Calculations on a substitutional zirconium impurity at the titanium site (site 2 of 4) in monoclinic Ti7CuAl6 [No. 10] (sublattice concentration 1/14) with r²SCAN yield a unit-cell parameter a of 6.901 Å, a unit-cell edge length b of 2.839 Å, a c of 11.62 Å, an average of the 12 shortest interatomic distances from the doping site of 2.878 Å and a ΔV_atom/V_atom of 1.501 %. With r²SCAN, we obtain for ScTe [Fm-3m] a unit-cell parameter a of 5.893 Å, a D_calc of 5.601 g/cm3, an average nearest-neighbor distance ⟨dNN⟩ of 2.946 Å and an average distance from Te to its 6 nearest neighbors of 2.946 Å. In the lab, ScTe (hexagonal, P63/mmc) shows a density of 5.65 g/cm³ (298 K). With GGA-PBEsol, we obtain for a substitutional calcium impurity at the thallium site in monoclinic Tl2PdHg2Cl8 [No. 12] (sublattice concentration 1/4) a unit-cell parameter a of 10.96 Å, a unit-cell edge length b of 6.663 Å, a c of 9.805 Å, an average of the 10 shortest interatomic distances from the doping site of 3.195 Å and a ΔV_atom/V_atom of -0.117 %. Calculations on orthorhombic Ca2Rh4NiB4 [No. 69] with r²SCAN yield a unit-cell parameter a of 5.481 Å, a unit-cell edge length b of 9.314 Å and a c of 11.23 Å. With r²SCAN, we obtain for Ta substituting for Ti in TiV5W2 [I4/mmm] (1 in 4) a unit-cell parameter a of 6.125 Å, a c of 6.114 Å, an average of the 8 shortest interatomic distances from the doping site of 2.656 Å and a ΔV_atom/V_atom of 0.323 %. With r²SCAN, we obtain for rhombohedral Sc7Cl12 [No. 148] a unit-cell parameter a of 12.91 Å and a c of 8.798 Å. Calculations on Ge6STe5 [P1] with GGA-PBEsol yield a unit-cell parameter a of 4.104 Å, a unit-cell edge length b of 7.343 Å and a c of 10.84 Å. Calculations on trigonal Hf6IrSb2 [No. 157] with r²SCAN yield a unit-cell parameter a of 7.782 Å and a c of 3.616 Å.